DFT results

rock-salt PbTe (space group Fm-3m), W substituting for Pb, 1 in 16 | r2SCAN | substitutional energy: 4.14 eV